Computed values

a free-standing (101) film of 6 cation layers cut from tetragonal (P42/nmc) Hf0.5Zr0.5O2, indexed on a 3.6 × 3.6 × 5.2 Å cell, Hf and Zr in alternate planes, bare, doped with 1 Si for Hf per 45 Å² cell, dopants in the outermost cation layer
functional: r²SCAN+rVV10
remark: not checked against measurements; the doped film is only metastable
solution energy (taking up α-cristobalite and giving off monoclinic HfO2): 0.546 eV per Si
change on doping in the vacuum-level step (face near the dopants minus far face): 0.11 eV